Simulation summary

SrPdInGa (R3m) by DFT-r2SCAN => worst-axis ρ0λ 18.0 ×10⁻¹⁶ Ω m²